Computed values

crystal; system; theory; remark; work function shift with respect to the unmodified surface [eV]
Al(110) surface carrying 6.7 adsorbed iodine atoms per nm², with no termination before adsorption; 0.90 nm² slab cell; r2SCAN+rVV10; this method missed its lab check on level shifts; 0.55